Computed values

r²SCAN+U gives trigonal CrRhF6 (P312, #149) a magnetic moment of 0.00 μB/atom.
HSE06 hybrid DFT gives La2MgSiO6 (R-3) a calculated smallest valence-to-conduction band separation at the same k-point of 5.76 eV, a calculated fundamental gap including spin–orbit effects of 5.58 eV, a volumetric mass density of 6.43 g/cc and a signed distance to the hull of all other phases (positive above) of 60 meV per atom.
G₀W₀@r²SCAN (with r²SCAN's spin-orbit coupling added) predicts that monoclinic Lu2Zr4O11 (Cm, #8) has a minimum vertical band gap from one-shot GW with spin-orbit coupling of 6.11 eV and a calculated E_g,dir − E_g (G0W0+SOC) of 0.14 eV.
r²SCAN+rVV10 predicts that orthorhombic Hg3Cd2ZnP12 (C222_1, #20) has a volumetric mass density of 5.44 g/cc, a signed distance to the hull of all other phases (positive above) of 51 meV per atom and a cohesive energy (E_coh) of 2.81 eV/atom.
r2SCAN meta-GGA gives Ag2HgGeS4 (I-42m) a magnetic moment of 0.00 μB/atom.
r2SCAN meta-GGA gives orthorhombic Na2NiF4 (Pbam, #55) a formation energy per atom of -2.68 eV/atom.
r²SCAN+rVV10 gives monoclinic K3AgAl4O8 (P2_1/c, #14) a calculated electronic band gap of 2.66 eV.
r²SCAN, from the Fermi surface gives orthorhombic YSbTe4 (Pccm, #49) a ⟨ħω_p⟩ of 5.83 eV.